Computed values

Crystal	Symmetry	Functional	Result
Sr3Ta6Si4O26	P-62m	r2SCAN	NLO coefficient d_powder 0.41 pm/V; max. d_SHG (all polarizations parallel) 0.59 pm/V; Miller's delta 0.019 pm/V
Zn4TeSe3	R3m	r2SCAN	NLO coefficient d_powder 23.7 pm/V; max. d_SHG (all polarizations parallel) 35.6 pm/V; Miller's delta 0.119 pm/V
MgZnTe2	P3m1	r2SCAN	NLO coefficient d_powder 18.0 pm/V; max. d_SHG (all polarizations parallel) 25.3 pm/V; Miller's delta 0.122 pm/V
Y3CuSnS7	P63	r2SCAN	NLO coefficient d_powder 4.11 pm/V; max. d_SHG (all polarizations parallel) 5.23 pm/V; Miller's delta 0.018 pm/V
rhombohedral perovskite BiAlO3	-	r2SCAN	NLO coefficient d_powder 9.97 pm/V; max. d_SHG (all polarizations parallel) 14.1 pm/V; Miller's delta 0.115 pm/V
TaNbO5	Cc	r2SCAN	NLO coefficient d_powder 7.92 pm/V; max. d_SHG (all polarizations parallel) 15.9 pm/V; Miller's delta 0.116 pm/V
BaNiTeO6	P312	r2SCAN	NLO coefficient d_powder 8.71 pm/V; max. d_SHG (all polarizations parallel) 12.6 pm/V; Miller's delta 0.169 pm/V
RuIn3	P4_2/mnm	r2SCAN	NLO coefficient d_powder 0.00 pm/V; max. d_SHG (all polarizations parallel) 0.00 pm/V
Pb3Zn3V2TeO14	P321	r2SCAN	NLO coefficient d_powder 4.00 pm/V; max. d_SHG (all polarizations parallel) 5.80 pm/V; Miller's delta 0.124 pm/V
GaAl3Sb4	P-43m	r2SCAN	NLO coefficient d_powder 91.1 pm/V; max. d_SHG (all polarizations parallel) 124 pm/V; index of refraction (n) 3.35; Miller's delta 0.085 pm/V
CaYGa3O7	Cmm2	r2SCAN	NLO coefficient d_powder 0.29 pm/V; max. d_SHG (all polarizations parallel) 0.50 pm/V; Miller's delta 0.021 pm/V
C3H5NO2SZn	P2_12_12_1	r2SCAN	NLO coefficient d_powder 0.41 pm/V; max. d_SHG (all polarizations parallel) 0.56 pm/V; Miller's delta 0.039 pm/V